Computed values

Within HSE06 on r2SCAN geometries, an In atom (bonded to 6 O; 2.40 Å from the defect) at interstitial H (charge +1; as a hydroxyl; nearest metals In at 2.4 Å, In at 2.4 Å, In at 2.7 Å, Ga at 2.7 Å and Ga at 2.9 Å) in amorphous In-Ga-O with In:Ga = 2:1 (remark: such values missed their lab check, which had only other elements; a learned potential made the glass) is found to have a ¹¹⁵In quadrupole coupling C_Q (eQV_zz/h) of 215 MHz.